DFT results

According to DFT-PBEsol, Au on Mg's site in MgO [Fm-3m] (charge -1) has an interatomic separation r(Au-O) for the 6 O atoms closest to Au of 2.31 angstrom and a spring constant along the Au–O axis for each of the 6 nearest O atoms of 4.6 eV/Å².

According to DFT-r2SCAN, Au on In's site in ZnInGaO4 [R3m] (ordered model, charge +2) has an interatomic separation r(Au-O) for the 6 O atoms closest to Au of 2.04 angstrom and a spring constant along the Au–O axis for each of the 6 nearest O atoms of 11.3 eV/Å².